| formula | space group | functional | result |
|---|---|---|---|
| Tm26S33 | No. 8 | r2SCAN meta-GGA | root-mean-square Fermi velocity 4.28 10⁵ m/s; ratio of the middle to the lowest plasma frequency 6.2 |
| Cd3Ag | No. 225 | r2SCAN meta-GGA | root-mean-square Fermi velocity 17.01 10⁵ m/s; plasma frequency along a 8.43 eV; plasma frequency along b 8.43 eV; plasma frequency along c 8.43 eV |
| hexagonal MoP | - | r2SCAN meta-GGA | root-mean-square Fermi velocity 6.73 10⁵ m/s; plasma frequency along a 5.21 eV; plasma frequency along b 5.21 eV; plasma frequency along c 6.06 eV |
| Pd5Si3 | No. 38 | r2SCAN meta-GGA | root-mean-square Fermi velocity 8.31 10⁵ m/s; plasma frequency along a 3.76 eV; plasma frequency along b 3.93 eV; plasma frequency along c 5.61 eV |
| Cu3SeS2 | I-4m2 | r2SCAN meta-GGA | root-mean-square Fermi velocity 4.83 10⁵ m/s; plasma frequency along a 5.42 eV; plasma frequency along b 5.42 eV; plasma frequency along c 4.97 eV |
| MgAl3 | Pm-3m | r2SCAN meta-GGA | root-mean-square Fermi velocity 13.68 10⁵ m/s; plasma frequency along a 9.84 eV; plasma frequency along b 9.84 eV; plasma frequency along c 9.84 eV |
| Au3PdH | No. 129 | r2SCAN meta-GGA | root-mean-square Fermi velocity 10.15 10⁵ m/s; plasma frequency along a 6.97 eV; plasma frequency along b 6.97 eV; plasma frequency along c 6.49 eV |
| SnAg3 | No. 225 | r2SCAN meta-GGA | root-mean-square Fermi velocity 12.16 10⁵ m/s; plasma frequency along a 6.71 eV; plasma frequency along b 6.71 eV; plasma frequency along c 6.71 eV |